| Compound | Symmetry | Theory | Formation energy [eV/atom] |
|---|---|---|---|
| CaY$_2$InS | No. 123 | r²SCAN | -1.07 |
| Cs$_2$TaOBr$_5$ | No. 107 | r²SCAN | -1.94 |
| In$_3$Al$_2$P$_4$As | No. 44 | r²SCAN | -0.50 |
| LaSc$_2$In$_3$ | No. 123 | vdW-DF3-opt1 | -0.51 |
| AgAl$_7$ | No. 225 | RPA@r2SCAN | 0.01 |
| Fe$_5$Co$_3$ | No. 155 | r²SCAN | -0.05 |
| alpha-NaFeO2-type SrHfN2 | R-3m | GGA-PBEsol | -1.49 |
| BaCaAg$_4$Sn$_4$ | No. 65 | vdW-DF2 | -0.28 |